Crystal  Space group  System  Theory  Remark  Result
InGaZnO4 (amorphous, low density, 5.24 g/cm³)  -  O atom (of those within 4 Å) whose 1s level changes most at an O vacancy (charge +2)  r2SCAN with a full core hole  such values missed their lab check; a learned potential made the glass; some sites aren't minima in HSE06; most sites include a lasting rearrangement of the glass  shift of the centroid of the O K-edge absorption (relative to the same atom without the defect, mean over 35 sites) -0.12 eV; shift of the centroid of the O K-edge absorption (relative to the same atom without the defect, lowest of 35 sites) -0.65 eV; shift of the centroid of the O K-edge absorption (relative to the same atom without the defect, highest of 35 sites) 0.41 eV; scatter (1σ) of the shift of the centroid of the O K-edge absorption (over 35 sites) 0.26 eV; shift of the centroid of the O K-edge absorption (relative to the same atom without the defect, mean over the 3 sites where it's bonded to 1 Ga and 2 Zn) -0.10 eV; shift of the centroid of the O K-edge absorption (relative to the same atom without the defect, mean over the 3 sites where it's bonded to 2 In and 1 Ga) -0.13 eV
α-titanium  -  diffusion of titanium-site manganese via titanium vacancies, path: the lowest for long-range travel within one plane  DFT (PBEsol)  a rival form or path lies close; this method missed its lab check  migration barrier at a hydrostatic volume change of -1.5% 0.555 eV; migration barrier at a hydrostatic volume change of +1.5% 0.588 eV; migration barrier at -2% biaxial strain in the (001) plane 0.579 eV; migration barrier at -1% strain under uniaxial stress along [100] in the most favourable orientation 0.551 eV; migration barrier at +1% strain under uniaxial stress along [100] in the most favourable orientation 0.570 eV
Cu(111) with no preadsorbed species  -  band of the skeletal bend at N bonded to two C and two Cu (mixed with the antisymmetric Cu-N stretch of N bonded to two C and two Cu; the lower in wavenumber of 2 such; one mode per cell) at the reacting site after the step SiMe3(NMe2) → SiMe3* + NMe2*, 0.9 nm² cell  rev-vdW-DF2  not checked against measurements; the product may have lower forms  infrared intensity (per cell, field normal to the surface) 0.0 km/mol
MgF2 (110)  -  ligand transfer F* + AlCl3 → Cl* + AlFCl2, which hands Cl to a top Mg atom (originally bonded to 5 F), 1.58 nm² cell  r2SCAN+rVV10  the ligand ends on another atom  zero-point correction to the reaction energy (from the separated reactants to the separated products) 0.00 eV
AuAl2  Fm-3m  free-standing 1.49 nm diameter [110] nanowire, 41 atoms per repeat, as Al27Au14  RPBE on rescaled r2SCAN geometries  not checked against measurements; partly reconstructed from the ideal cut  excess energy over the bulk crystal (0 K, surplus atoms referred to Au metal) 0.308 eV/atom; excess energy per nominal surface area (0 K, surplus atoms referred to Au metal) 0.99 J/m²
hexagonal AlTi2N  P63/mmc, hexagonal  migration of the germanium interstitial  r2SCAN meta-GGA  -  magnetic moment of Ge (at the transition state) 0 μB; relaxation volume (at the transition state) 10.7 Å³; shortest Ge-Al distance (at the transition state) 2.32 Å; shortest Ge-Ti distance (at the transition state) 2.55 Å
baddeleyite-type hafnium oxide  -  Nb_Hf center, in its lowest form at each charge  r2SCAN meta-GGA  not checked against measurements  relaxation volume (charge 0) -0.9 Å³
Ruddlesden-Popper-type Sr4Zr3O10  -  (001) film at +2% biaxial strain, space group P21/c, the ideal Ruddlesden-Popper cell's axes a ≤ b, single domain at 0 K and fixed strain  DFT (PBEsol)  not checked against measurements; the Ruddlesden-Popper cell can't hold tilts that may lower it  permittivity between fields of ±1 MV/cm (normal to the film) 20.6; polarization induced by 1 MV/cm (normal to the film) 1.73 μC/cm²; energy density stored at 1 MV/cm (normal to the film) 0.87 J/cm³
orthorhombic titanium disilicide  Cmcm, orthorhombic  freestanding NW (wire axis ∥ [100], D = 1.04 nm), 21 atoms per repeat, as Ti7Si14  PBEsol on rescaled r2SCAN geometries  not checked against measurements  excess energy over the bulk crystal (0 K) 0.703 eV/atom; excess energy per nominal surface area (0 K) 2.08 J/m²
Si3Ge (P-4m2) with a substitutional Al concentration of 1.9×10²⁰/cm³ (0.521% of Si lattice sites)  -  ordered alloy, periodic array of neutral dopants, site beside 2 Si and 2 Ge, at the undoped r2SCAN lattice, site symmetry mm2, no spin-orbit coupling  LAK on r2SCAN geometries  the same calculation in HSE06 missed its lab check; another form is close in energy, and other methods may prefer it  optical effective mass along c (undoped host with as many holes in rigid bands) 0.326 m_e; optical effective mass perpendicular to c (undoped host with as many holes in rigid bands) 0.330 m_e
orthorhombic nickel monosilicide  Pnma, orthorhombic  migration of the iodine interstitial, at rest I takes a site of Si and pushes that atom out, in the fastest direction, along [010], under 1 bar each of HI and H2, as if the solution stayed dilute and no compound formed  r2SCAN+rVV10 + harmonic transition-state theory on rescaled r2SCAN geometries and vibrations  not checked against measurements; the lowest interstitial has a host atom off its site, which may take a high barrier to reach; the small cell strains the interstitial, raising its energy; the small cell strains the saddle, raising its energy; one saddle of the network is mostly a move of host atoms, with an assumed prefactor  log10 of the permeability in atoms/(m s) (100 °C) -105.6; log10 of the permeability in atoms/(m s) (400 °C) -51.1; log10 of the permeability in atoms/(m s) (800 °C) -25.8
Zr on Ti's site in amorphous Ru50Ti50  -  mean over sites  r2SCAN meta-GGA  a learned potential made the glass  Bader charge of Zr 1.35 e; Bader volume of Zr 13.2 Å³; magnetic moment of Zr 0 μB; distance from Zr to its nearest atom 2.57 Å